Simulation summary

Compound & System & Theory & Remark & Net Ru growth per cycle (100 °C) [atoms/nm²] & Net Ru growth per cycle (200 °C) [atoms/nm²] & Net Ru growth per cycle (300 °C) [atoms/nm²] & Net Ru growth per cycle (400 °C) [atoms/nm²] \\
\hline
thermal ALD of Ru on Ru(0001) from RuO4, then Si2H6 & doses: 10 Pa for 2 s then 100 Pa for 10 s, with 5 s purges & a mean-field microkinetic model on rev-vdW-DF2 (worse than guessing on published processes) & this model missed its lab check; no growth of Ru, with solid SiO2 favoured; that may be false, as this functional puts deposition too far uphill & 0.00 & 0.00 & 0.00 & 0.00 \\